{"compound": "La5 Sb6 Y1", "space_group": "C2/m", "method": "DFT-r2SCAN", "a-axis length [Å]": 7.968, "cell parameter along the b axis [Å]": 13.80, "unit-cell parameter c [Å]": 7.969, "density [g cm⁻³]": 6.086, "average nearest-neighbour interatomic distance [Å]": 3.215, "conventional unit-cell parameter β [deg]": 109.5}
{"compound": "Cd2 Se3 Te1 Zn2", "space_group": "C2", "system": "Hg_Zn, substitution level 1/8", "method": "DD-PBE0", "calculated largest energy gap near the Fermi level [eV]": 1.502, "calculated energy gap between occupied and unoccupied states [eV]": 1.502}
{"compound": "Mg2 Ni1 Si1 (10-10)", "space_group": "P6_3/mmc", "system": "3.5 Å thick layer", "method": "DFT-r2SCAN", "DOS near EF (about ±0.4 eV) [states/eV per atom]": 0.408}
{"compound": "SrRh2Sn2", "space_group": "Cmme", "system": "In substituting for Sn (5-fold site), 1 in 12", "method": "r2SCAN+SOC", "remark": "doubtful: it includes the strain energy of another functional's geometry", "substitution energy E_sub [eV]": 0.4}